Computed values

| crystal | case | theory | remark | ΔE_seg from a substitutional site in bulk WSi2 (negative = attractive) [eV] |
|---|---|---|---|---|
| C substituting for Si at the (211) twin boundary in C11b WSi2 | replacing silicon 1.1 Å from the grain-boundary plane, one solute atom for every 0.85 nm² | r²SCAN | not checked against measurements; the solute relaxes over 1 Å off that site | -0.23 |